Simulation summary

## Tl4O3 (space group P21/m), sheet, 1 layer
LDA results
computed energy gap: 1.01 eV